r2SCAN meta-GGA gives MoSeS [P-3m1] an electronic permittivity by r2SCAN of 12.34.

DFT (PBEsol) predicts that Zn₂Ni₆B [No. 225] has a bulk modulus of 201 GPa.

r2SCAN+rVV10 predicts that NbGaSi [Cmcm] has a density of 6.90 g/cm³, an energy above competing phases of -2 meV/atom, a cohesive energy of 5.38 eV/atom and a states at Fermi level of 0.22 per eV per atom.

derived from HSE06, and from the study of a defect (r2SCAN, against HSE06's band edges) predicts that a Co_Fe center in FeSbSe [No. 14] has a formation energy of the ionised donor at the conduction-band bottom of 0.40 eV.

r2SCAN meta-GGA gives the RhTaP(210) surface [No. 62] a surface energy of 1.6 J/m².

DFT (PBEsol) gives the (111) surface of Ni5S8 [F-43m] (no spin) a surface energy of 0.7 J/m².

r2SCAN meta-GGA predicts that the (101) surface of Be15Sn16CP32 [P-4] has a surface energy of 0.8 J/m².

the study of adsorption in HSE06+D4 (starting from r2SCAN+rVV10's structures) gives the Cs₂NiFeC₆N₆(110) surface [No. 225] an adsorption energy of CO by HSE06+D4 of -0.21 eV.